Computed values

1. ilmenite-type MgSnO3 (R-3): rigid-ion Morse (force field) C44 53.97 GPa, Poisson's ratio (Voigt–Reuss–Hill average) 0.301, longitudinal wave speed cL in a polycrystal 6.608 km/s, vt (polycrystal) 3.527 km/s, Debye temperature ΘD from the average sound velocity 520.4 K
2. ordered Ga0.5Al0.5N (P3m1), +0.75% biaxial strain in the (0001) plane: MACE-MPA-0+D3(BJ) (machine-learned potential) total energy per atom referenced to zero strain 1.618 meV per atom, mean in-plane stress σ∥ (positive = tensile) 3.095 GPa